Calculated properties

amorphous InGaZnO<sub>4</sub> with a low mass density of 5.24 g cm⁻³, O atom (bonded to 1 In and 2 Zn; 2.97 Å from the defect) at an O vacancy holding one H (charge -1; as H on metal; the missing O was bonded to 2 Ga and 1 Zn; nearest metals Ga at 1.8 Å, Zn at 2.0 Å, Ga at 2.8 Å, Zn at 3.1 Å and Zn at 3.6 Å) / LAK on r²SCAN geometries (remark: such values missed their lab check; a learned potential made the glass; it may ionize in a larger cell; metals trap two of the electrons, and in HSE06 such forms are almost never as stable as charge +1) / ¹⁷O QCC (C_Q) 2.68 MHz